Relaxed structures from a DFT study of chd adsorbed on Mo(110) precovered with 2.9 (CH3)3CN per nm²

They can include metastable forms and reference structures, such as a clean host or a free molecule. Learned potentials proposed many of the starting structures, and made any amorphous part.

A slab (C26H53Mo100N5), relaxed in rev-vdW-DF2 with the first 50 atoms held:
184
Lattice="13.6343 0 0 -4.5448 12.8545 0 0 0 25" pbc="T T F"
Mo 0 0 6
Mo 2.727 0 6
Mo 5.454 0 6
Mo 8.181 0 6
Mo 10.907 0 6
Mo -0.909 2.571 6
Mo 1.818 2.571 6
Mo 4.545 2.571 6
Mo 7.272 2.571 6
Mo 9.998 2.571 6
Mo -1.818 5.142 6
Mo 0.909 5.142 6
Mo 3.636 5.142 6
Mo 6.363 5.142 6
Mo 9.089 5.142 6
Mo -2.727 7.713 6
Mo 0 7.713 6
Mo 2.727 7.713 6
Mo 5.454 7.713 6
Mo 8.181 7.713 6
Mo -3.636 10.284 6
Mo -0.909 10.284 6
Mo 1.818 10.284 6
Mo 4.545 10.284 6
Mo 7.272 10.284 6
Mo 0.909 1.286 8.226
Mo 3.636 1.286 8.226
Mo 6.363 1.286 8.226
Mo 9.089 1.286 8.226
Mo 11.816 1.286 8.226
Mo 0 3.856 8.226
Mo 2.727 3.856 8.226
Mo 5.454 3.856 8.226
Mo 8.181 3.856 8.226
Mo 10.907 3.856 8.226
Mo -0.909 6.427 8.226
Mo 1.818 6.427 8.226
Mo 4.545 6.427 8.226
Mo 7.272 6.427 8.226
Mo 9.999 6.427 8.226
Mo -1.818 8.998 8.226
Mo 0.909 8.998 8.226
Mo 3.636 8.998 8.226
Mo 6.363 8.998 8.226
Mo 9.089 8.998 8.226
Mo -2.727 11.569 8.226
Mo 0 11.569 8.226
Mo 2.727 11.569 8.226
Mo 5.454 11.569 8.226
Mo 8.181 11.569 8.226
Mo 8.184 0.014 10.442
Mo 3.649 5.146 10.382
Mo 0.01 7.699 10.391
Mo 7.264 10.286 10.396
Mo 0.897 12.831 10.443
Mo 9.088 12.85 10.39
Mo 1.809 2.583 10.462
Mo 4.543 2.556 10.477
Mo 7.284 2.568 10.463
Mo 9.993 2.567 10.451
Mo 12.717 2.573 10.497
Mo 0.911 5.138 10.476
Mo 6.372 5.146 10.476
Mo 11.813 5.136 10.486
Mo 9.109 5.155 10.453
Mo -2.72 7.708 10.46
Mo 2.726 7.704 10.476
Mo 5.455 7.716 10.48
Mo 8.183 7.72 10.469
Mo -0.908 10.272 10.463
Mo 1.817 10.288 10.477
Mo 4.537 10.3 10.476
Mo 9.986 10.292 10.471
Mo 6.376 12.846 10.47
Mo -1.831 12.852 10.471
Mo 3.728 1.238 12.618
Mo 0.907 1.269 12.621
Mo 6.356 1.274 12.646
Mo 9.096 1.28 12.633
Mo 11.745 1.334 12.607
Mo 2.77 3.882 12.63
Mo 5.367 3.898 12.584
Mo 8.185 3.868 12.64
Mo 1.829 6.436 12.562
Mo -0.893 6.452 12.631
Mo -1.805 8.983 12.554
Mo 0.872 8.97 12.647
Mo 3.635 8.98 12.605
Mo 6.329 8.976 12.612
Mo 9.119 9.005 12.59
Mo -2.727 11.554 12.611
Mo 5.39 11.581 12.604
Mo 0.063 3.82 12.692
Mo 10.952 3.901 12.697
Mo 4.543 6.383 12.665
Mo 7.304 6.382 12.657
Mo 9.958 6.45 12.672
Mo -0.012 11.584 12.654
Mo 2.704 11.55 12.664
Mo 8.15 11.572 12.702
N 7.69 2.256 13.92
N 1.514 2.823 13.946
N 11.371 5.557 13.982
N 5.907 7.364 13.953
N 1.336 10.543 13.963
C -4.304 12.492 14.516
H 0.722 0.63 14.647
C 7.924 10.224 14.602
C 7.096 11.443 14.601
C 7.876 12.658 14.595
H 7.311 9.313 14.709
H 11.956 0.79 14.832
H -2.685 11.054 14.857
H 6.016 11.465 14.874
H 3.736 1.781 14.989
H -0.019 6.574 15.121
H 3.455 4.106 15.317
H 8.566 4.295 15.326
H -0.034 4.806 15.295
H 2.468 0.592 15.411
C 7.665 2.319 15.412
C 1.822 2.71 15.417
H 5.193 5.236 15.423
H 3.816 6.357 15.406
C 5.746 7.342 15.447
H 4.125 8.751 15.373
C -3.618 11.425 15.362
H 6.077 0.814 15.482
C -1.994 5.684 15.451
H -2.185 7.852 15.488
H 2.027 8.386 15.537
H 0.258 8.571 15.536
H 9.656 9.295 15.547
C 1.312 10.46 15.459
H 8.842 0.489 15.611
C 2.85 1.592 15.635
H 9.804 1.982 15.601
H 6.816 4.291 15.57
C 9.085 10.234 15.605
H 3.477 10.615 15.629
H 0.022 12.224 15.566
H 5.534 2.48 15.732
H -0.358 2.627 15.659
H 11.322 3.548 15.702
H 1.912 4.893 15.696
C -0.484 5.737 15.669
H 7.668 6.342 15.651
H -0.836 10.667 15.687
C 7.745 3.779 15.845
C 4.821 6.186 15.828
H 9.922 6.977 15.776
H 5.672 9.516 15.82
H 2.628 12.155 15.772
C 2.515 3.996 15.878
C 5.059 8.615 15.942
C 1.197 9.002 15.915
C 8.866 1.533 15.958
C 6.343 1.769 15.953
C 11.004 6.973 15.982
C 2.578 11.094 16.036
C 0.076 11.207 15.981
C 7.107 7.154 16.133
H 7.726 8.058 16.09
C 11.104 4.485 16.239
C 0.546 2.44 16.256
H -3.259 11.85 16.32
H 10.026 4.556 16.394
H 0.5 1.403 16.621
H 8.667 10.293 16.63
H 3.216 1.59 16.676
H -0.238 5.843 16.74
H 7.886 3.872 16.936
H 4.729 6.096 16.923
H 6.391 1.627 17.046
H 2.754 3.941 16.954
H 4.793 8.523 17.008
H 1.185 8.944 17.017
H 8.867 1.539 17.06
H 0.509 3.098 17.136
H -2.477 7.058 17.07
H 2.594 11.008 17.135
H 0.103 11.276 17.082
H 11.582 4.437 17.23
H 6.964 6.899 17.195

A slab (C26H53Mo100N5), relaxed in rev-vdW-DF2 with the first 50 atoms held:
184
Lattice="13.6343 0 0 -4.5448 12.8545 0 0 0 25" pbc="T T F"
Mo 0 0 6
Mo 2.727 0 6
Mo 5.454 0 6
Mo 8.181 0 6
Mo 10.907 0 6
Mo -0.909 2.571 6
Mo 1.818 2.571 6
Mo 4.545 2.571 6
Mo 7.272 2.571 6
Mo 9.998 2.571 6
Mo -1.818 5.142 6
Mo 0.909 5.142 6
Mo 3.636 5.142 6
Mo 6.363 5.142 6
Mo 9.089 5.142 6
Mo -2.727 7.713 6
Mo 0 7.713 6
Mo 2.727 7.713 6
Mo 5.454 7.713 6
Mo 8.181 7.713 6
Mo -3.636 10.284 6
Mo -0.909 10.284 6
Mo 1.818 10.284 6
Mo 4.545 10.284 6
Mo 7.272 10.284 6
Mo 0.909 1.286 8.226
Mo 3.636 1.286 8.226
Mo 6.363 1.286 8.226
Mo 9.089 1.286 8.226
Mo 11.816 1.286 8.226
Mo 0 3.856 8.226
Mo 2.727 3.856 8.226
Mo 5.454 3.856 8.226
Mo 8.181 3.856 8.226
Mo 10.907 3.856 8.226
Mo -0.909 6.427 8.226
Mo 1.818 6.427 8.226
Mo 4.545 6.427 8.226
Mo 7.272 6.427 8.226
Mo 9.999 6.427 8.226
Mo -1.818 8.998 8.226
Mo 0.909 8.998 8.226
Mo 3.636 8.998 8.226
Mo 6.363 8.998 8.226
Mo 9.089 8.998 8.226
Mo -2.727 11.569 8.226
Mo 0 11.569 8.226
Mo 2.727 11.569 8.226
Mo 5.454 11.569 8.226
Mo 8.181 11.569 8.226
Mo -0.004 0.012 10.401
Mo 8.176 0.021 10.434
Mo 9.977 2.567 10.432
Mo 3.616 5.155 10.398
Mo 9.101 5.154 10.442
Mo -0.006 7.718 10.38
Mo 7.26 10.283 10.401
Mo 0.902 12.84 10.443
Mo 2.717 0.001 10.473
Mo 1.814 2.58 10.489
Mo 4.541 2.567 10.476
Mo 7.274 2.569 10.473
Mo 12.711 2.576 10.488
Mo 0.905 5.145 10.487
Mo 6.365 5.147 10.477
Mo 11.816 5.13 10.466
Mo -2.722 7.713 10.455
Mo 2.723 7.715 10.484
Mo 5.445 7.711 10.485
Mo 8.176 7.723 10.475
Mo -0.909 10.279 10.453
Mo 1.83 10.289 10.467
Mo 4.536 10.295 10.489
Mo 9.981 10.295 10.461
Mo 6.38 12.842 10.47
Mo 5.369 3.917 12.544
Mo 0.911 1.345 12.64
Mo 3.693 1.27 12.648
Mo 9.103 1.274 12.609
Mo 11.779 1.325 12.588
Mo 10.876 3.883 12.641
Mo 1.83 6.42 12.579
Mo 7.304 6.373 12.647
Mo -0.904 6.503 12.621
Mo 9.925 6.458 12.613
Mo -1.802 8.989 12.575
Mo 0.84 8.972 12.614
Mo 6.315 8.978 12.648
Mo 9.117 9.009 12.582
Mo -2.728 11.542 12.579
Mo -0.061 11.625 12.612
Mo 5.402 11.595 12.589
Mo 6.373 1.278 12.682
Mo 8.182 3.84 12.685
Mo -0.059 3.921 12.699
Mo 2.713 3.88 12.674
Mo 4.521 6.438 12.675
Mo 3.563 9.03 12.689
Mo 2.683 11.582 12.653
Mo 8.171 11.579 12.704
N -1.493 4.989 13.946
N 2.356 2.219 13.958
N 7.758 2.225 13.966
N 5.966 7.321 13.962
N 2.091 10.013 13.951
C 7.842 10.162 14.533
H 7.137 9.314 14.645
C 7.116 11.438 14.619
C -4.235 12.318 14.55
C 7.957 12.611 14.618
H 0.901 0.393 14.657
H 12.102 0.757 14.89
H 6.038 11.494 14.884
H 9.889 5.903 15.03
H 9.67 9.115 15.102
H 0.333 11.617 15.15
H -2.531 7.212 15.268
H -0.362 9.974 15.332
H -2.663 10.984 15.266
H 8.89 0.247 15.423
H 6.231 0.626 15.435
H 0.46 3.207 15.415
H 4.201 3.502 15.353
C -1.717 5.194 15.415
H 5.354 5.165 15.362
H 1.094 8.012 15.419
H 4.624 8.95 15.424
C 1.823 10.042 15.426
H 9.938 1.673 15.516
C 7.805 2.135 15.46
C 2.404 2.306 15.457
H 10.606 3.494 15.533
H 2.709 4.456 15.485
H 7.726 6.024 15.537
H 3.983 6.283 15.524
C 5.935 7.239 15.464
C 9.055 9.973 15.45
C -3.714 11.238 15.507
H 4.061 0.907 15.565
H 8.77 4.085 15.609
C 10.786 6.213 15.609
H -0.291 6.785 15.693
H 8.046 7.749 15.746
C 0.435 10.649 15.684
H 5.683 2.265 15.829
C 3.216 3.541 15.836
H 2.495 0.153 15.878
C 8.989 1.247 15.869
H 7.02 4.094 15.91
H 0.435 5.177 15.868
C 5.016 6.086 15.855
H 2.8 8.13 15.861
H 3.885 10.622 15.887
H 2.728 11.955 15.852
C 3.083 1.062 16.038
C 6.496 1.544 15.981
C 1.005 2.488 16.044
H 12.265 3.106 15.992
C 7.342 6.947 15.99
C 1.825 8.613 15.977
H 0.422 1.558 16.085
C 7.945 3.527 16.072
C 11.489 3.874 16.06
C -0.463 5.771 16.078
C 5.38 8.523 16.097
C 2.86 10.91 16.143
H 6.147 9.289 16.275
H 8.709 9.7 16.466
H -3.706 11.645 16.537
H 10.478 6.281 16.666
H 0.284 10.851 16.758
H 3.354 3.61 16.928
H 5.014 5.93 16.947
H 9.036 1.143 16.966
H 1.55 8.608 17.045
H 3.233 1.185 17.124
H 6.56 1.314 17.058
H 1.058 2.894 17.067
H 11.229 4.022 17.12
H 7.323 6.82 17.085
H 4.903 8.308 17.066
H 8.128 3.464 17.158
H -0.6 5.833 17.17
H 2.735 10.838 17.236

A slab (C26H53Mo100N5), relaxed in rev-vdW-DF2 with the first 50 atoms held:
184
Lattice="13.6343 0 0 -4.5448 12.8545 0 0 0 25" pbc="T T F"
Mo 0 0 6
Mo 2.727 0 6
Mo 5.454 0 6
Mo 8.181 0 6
Mo 10.907 0 6
Mo -0.909 2.571 6
Mo 1.818 2.571 6
Mo 4.545 2.571 6
Mo 7.272 2.571 6
Mo 9.998 2.571 6
Mo -1.818 5.142 6
Mo 0.909 5.142 6
Mo 3.636 5.142 6
Mo 6.363 5.142 6
Mo 9.089 5.142 6
Mo -2.727 7.713 6
Mo 0 7.713 6
Mo 2.727 7.713 6
Mo 5.454 7.713 6
Mo 8.181 7.713 6
Mo -3.636 10.284 6
Mo -0.909 10.284 6
Mo 1.818 10.284 6
Mo 4.545 10.284 6
Mo 7.272 10.284 6
Mo 0.909 1.286 8.226
Mo 3.636 1.286 8.226
Mo 6.363 1.286 8.226
Mo 9.089 1.286 8.226
Mo 11.816 1.286 8.226
Mo 0 3.856 8.226
Mo 2.727 3.856 8.226
Mo 5.454 3.856 8.226
Mo 8.181 3.856 8.226
Mo 10.907 3.856 8.226
Mo -0.909 6.427 8.226
Mo 1.818 6.427 8.226
Mo 4.545 6.427 8.226
Mo 7.272 6.427 8.226
Mo 9.999 6.427 8.226
Mo -1.818 8.998 8.226
Mo 0.909 8.998 8.226
Mo 3.636 8.998 8.226
Mo 6.363 8.998 8.226
Mo 9.089 8.998 8.226
Mo -2.727 11.569 8.226
Mo 0 11.569 8.226
Mo 2.727 11.569 8.226
Mo 5.454 11.569 8.226
Mo 8.181 11.569 8.226
Mo -0.004 0.012 10.401
Mo 8.175 0.021 10.434
Mo 9.976 2.566 10.432
Mo 3.616 5.155 10.397
Mo 9.1 5.155 10.442
Mo -0.007 7.718 10.38
Mo 7.259 10.283 10.401
Mo 0.902 12.84 10.443
Mo 2.717 0.001 10.473
Mo 1.813 2.58 10.489
Mo 4.54 2.567 10.476
Mo 7.274 2.57 10.473
Mo 12.71 2.576 10.488
Mo 0.904 5.146 10.488
Mo 6.365 5.147 10.477
Mo 11.815 5.13 10.466
Mo -2.723 7.713 10.455
Mo 2.723 7.715 10.484
Mo 5.445 7.712 10.486
Mo 8.175 7.723 10.475
Mo -0.909 10.279 10.453
Mo 1.829 10.289 10.467
Mo 4.536 10.296 10.489
Mo 9.981 10.296 10.461
Mo 6.38 12.842 10.47
Mo 5.369 3.917 12.544
Mo 0.911 1.345 12.64
Mo 3.692 1.271 12.648
Mo 9.102 1.274 12.609
Mo 11.778 1.325 12.589
Mo 10.876 3.883 12.639
Mo 1.828 6.42 12.58
Mo 7.302 6.374 12.648
Mo -0.906 6.503 12.621
Mo 9.924 6.458 12.614
Mo -1.803 8.989 12.575
Mo 0.839 8.972 12.613
Mo 6.314 8.979 12.646
Mo 9.117 9.011 12.582
Mo -2.728 11.543 12.58
Mo -0.06 11.625 12.613
Mo 5.401 11.595 12.589
Mo 6.371 1.278 12.681
Mo 8.18 3.84 12.685
Mo -0.062 3.922 12.701
Mo 2.713 3.882 12.673
Mo 4.521 6.438 12.676
Mo 3.561 9.03 12.69
Mo 2.682 11.583 12.655
Mo 8.171 11.58 12.705
N -1.499 4.991 13.948
N 2.355 2.223 13.956
N 7.757 2.225 13.965
N 5.965 7.323 13.962
N 2.086 10.014 13.952
C 7.845 10.165 14.534
H 7.142 9.315 14.644
C 7.115 11.439 14.619
C -4.238 12.324 14.552
C 7.955 12.614 14.619
H 0.896 0.401 14.659
H 12.097 0.759 14.889
H 6.038 11.493 14.885
H 9.861 5.875 15.011
H 9.672 9.12 15.111
H 11.055 7.203 15.246
H 0.32 11.608 15.158
H -0.369 9.96 15.332
H -2.662 10.992 15.264
H 8.869 0.24 15.418
H 6.216 0.629 15.428
H 0.467 3.249 15.406
H 4.196 3.513 15.351
C -1.737 5.199 15.414
H 5.352 5.172 15.371
H 1.1 8 15.405
H 4.622 8.96 15.413
C 1.815 10.036 15.427
H 9.925 1.659 15.535
C 7.795 2.132 15.459
C 2.397 2.32 15.454
H 10.624 3.468 15.512
H 2.705 4.469 15.473
H 7.719 6.03 15.549
H 3.979 6.289 15.521
C 5.93 7.247 15.465
C 9.056 9.98 15.454
C -3.713 11.245 15.507
H 4.045 0.913 15.578
H 8.774 4.074 15.62
C 10.75 6.203 15.593
H -0.341 6.814 15.7
H 8.041 7.755 15.748
C 0.425 10.636 15.687
H 5.67 2.273 15.805
C 3.21 3.556 15.831
H 2.474 0.171 15.894
C 8.969 1.235 15.874
H 7.022 4.097 15.904
H 0.412 5.219 15.884
C 5.01 6.095 15.858
H 2.802 8.128 15.862
H 3.874 10.637 15.875
H 2.697 11.954 15.886
C 3.068 1.077 16.048
C 6.478 1.551 15.97
C 0.996 2.514 16.031
H 12.277 3.126 16.026
C 7.335 6.956 15.995
C 1.822 8.604 15.971
H 0.399 1.593 16.056
C 7.941 3.523 16.074
C 11.482 3.876 16.061
C -0.499 5.798 16.086
C 5.374 8.534 16.091
C 2.848 10.904 16.15
H 6.142 9.299 16.27
H 8.707 9.712 16.471
H -3.703 11.653 16.537
H 10.432 6.276 16.647
H 0.274 10.833 16.762
H 3.343 3.63 16.923
H 9.003 1.121 16.971
H 6.53 1.327 17.049
H 5.004 5.945 16.95
H 1.538 8.592 17.037
H 3.216 1.208 17.133
H 1.046 2.908 17.059
H 11.186 4.027 17.112
H 7.313 6.836 17.091
H 4.892 8.323 17.058
H 8.112 3.457 17.161
H -0.647 5.86 17.177
H 2.738 10.805 17.242

A slab (C26H53Mo100N5), relaxed in rev-vdW-DF2 with the first 50 atoms held:
184
Lattice="13.6343 0 0 -4.5448 12.8545 0 0 0 25" pbc="T T F"
Mo 0 0 6
Mo 2.727 0 6
Mo 5.454 0 6
Mo 8.181 0 6
Mo 10.907 0 6
Mo -0.909 2.571 6
Mo 1.818 2.571 6
Mo 4.545 2.571 6
Mo 7.272 2.571 6
Mo 9.998 2.571 6
Mo -1.818 5.142 6
Mo 0.909 5.142 6
Mo 3.636 5.142 6
Mo 6.363 5.142 6
Mo 9.089 5.142 6
Mo -2.727 7.713 6
Mo 0 7.713 6
Mo 2.727 7.713 6
Mo 5.454 7.713 6
Mo 8.181 7.713 6
Mo -3.636 10.284 6
Mo -0.909 10.284 6
Mo 1.818 10.284 6
Mo 4.545 10.284 6
Mo 7.272 10.284 6
Mo 0.909 1.286 8.226
Mo 3.636 1.286 8.226
Mo 6.363 1.286 8.226
Mo 9.089 1.286 8.226
Mo 11.816 1.286 8.226
Mo 0 3.856 8.226
Mo 2.727 3.856 8.226
Mo 5.454 3.856 8.226
Mo 8.181 3.856 8.226
Mo 10.907 3.856 8.226
Mo -0.909 6.427 8.226
Mo 1.818 6.427 8.226
Mo 4.545 6.427 8.226
Mo 7.272 6.427 8.226
Mo 9.999 6.427 8.226
Mo -1.818 8.998 8.226
Mo 0.909 8.998 8.226
Mo 3.636 8.998 8.226
Mo 6.363 8.998 8.226
Mo 9.089 8.998 8.226
Mo -2.727 11.569 8.226
Mo 0 11.569 8.226
Mo 2.727 11.569 8.226
Mo 5.454 11.569 8.226
Mo 8.181 11.569 8.226
Mo 8.184 0.015 10.442
Mo 3.649 5.146 10.382
Mo 0.01 7.699 10.392
Mo 7.264 10.287 10.395
Mo 0.897 12.832 10.443
Mo 9.089 12.851 10.39
Mo 1.809 2.584 10.461
Mo 4.543 2.557 10.477
Mo 7.284 2.569 10.463
Mo 9.994 2.568 10.451
Mo 12.717 2.574 10.497
Mo 0.911 5.138 10.476
Mo 6.372 5.147 10.476
Mo 11.813 5.137 10.486
Mo 9.109 5.156 10.453
Mo -2.72 7.709 10.461
Mo 2.727 7.705 10.477
Mo 5.455 7.717 10.48
Mo 8.183 7.721 10.469
Mo -0.908 10.273 10.463
Mo 1.817 10.289 10.477
Mo 4.537 10.301 10.476
Mo 9.986 10.293 10.471
Mo 6.376 12.847 10.47
Mo -1.831 12.853 10.471
Mo 3.729 1.24 12.618
Mo 0.908 1.269 12.621
Mo 6.357 1.277 12.647
Mo 9.097 1.282 12.634
Mo 11.745 1.336 12.607
Mo 2.771 3.883 12.63
Mo 5.367 3.899 12.584
Mo 8.186 3.871 12.639
Mo 1.83 6.438 12.562
Mo -0.893 6.453 12.633
Mo -1.804 8.984 12.554
Mo 0.873 8.971 12.648
Mo 3.636 8.981 12.606
Mo 6.331 8.979 12.613
Mo 9.119 9.006 12.59
Mo -2.726 11.555 12.61
Mo 5.39 11.583 12.604
Mo 0.064 3.821 12.691
Mo 10.954 3.904 12.698
Mo 4.544 6.385 12.665
Mo 7.304 6.385 12.657
Mo 9.957 6.453 12.671
Mo -0.011 11.586 12.653
Mo 2.705 11.552 12.663
Mo 8.151 11.574 12.702
N 7.692 2.258 13.921
N 1.514 2.823 13.946
N 11.367 5.562 13.984
N 5.905 7.368 13.954
N 1.334 10.546 13.962
C -4.302 12.492 14.514
H 0.728 0.629 14.642
C 7.919 10.229 14.603
C 7.095 11.45 14.6
C 7.878 12.663 14.592
H 7.304 9.32 14.71
H 11.962 0.797 14.83
H -2.687 11.053 14.862
H 6.014 11.476 14.872
H 3.737 1.785 15
H -0.031 6.602 15.113
H 3.45 4.117 15.306
H 8.591 4.304 15.31
H -0.03 4.836 15.303
H 2.466 0.599 15.424
C 7.67 2.337 15.412
C 1.822 2.717 15.418
H 5.196 5.241 15.437
H 3.815 6.358 15.403
C 5.741 7.351 15.448
H 4.115 8.755 15.363
C -3.62 11.426 15.364
H 6.076 0.84 15.51
H 6.838 4.319 15.537
C -1.998 5.699 15.452
H -2.199 7.867 15.481
H 2.024 8.402 15.548
H 9.649 9.296 15.547
C 1.312 10.477 15.458
H 8.839 0.503 15.633
C 2.849 1.6 15.645
H 9.807 1.992 15.598
H 0.255 8.591 15.565
C 9.08 10.237 15.606
H 3.478 10.627 15.634
H 0.026 12.243 15.55
H 5.54 2.513 15.73
H -0.356 2.703 15.682
H 11.311 3.564 15.708
H 1.907 4.902 15.688
C -0.488 5.765 15.669
H 7.667 6.36 15.661
H -0.834 10.688 15.686
H 2.633 12.172 15.731
C 7.76 3.801 15.827
C 4.818 6.193 15.832
H 9.911 6.986 15.768
H 5.659 9.526 15.811
C 2.513 4.007 15.872
C 5.048 8.623 15.935
C 1.199 9.024 15.93
C 8.868 1.552 15.965
C 6.346 1.803 15.963
C 10.992 6.986 15.976
C 2.58 11.119 16.024
C 0.078 11.229 15.975
C 7.1 7.17 16.14
H 7.714 8.076 16.1
C 11.108 4.501 16.249
C 0.546 2.452 16.256
H -3.265 11.852 16.322
H 10.033 4.577 16.425
H 0.462 1.401 16.569
H 8.662 10.296 16.631
H 3.211 1.604 16.687
H -0.242 5.884 16.739
H 7.892 3.907 16.918
H 2.757 3.957 16.946
H 4.72 6.111 16.927
H 4.779 8.536 17.001
H 1.199 8.976 17.032
H 8.873 1.574 17.067
H 6.395 1.68 17.058
H -2.492 7.076 17.066
H 2.591 11.063 17.126
H 0.106 11.309 17.074
H 0.546 3.065 17.17
H 11.605 4.45 17.231
H 6.952 6.915 17.202
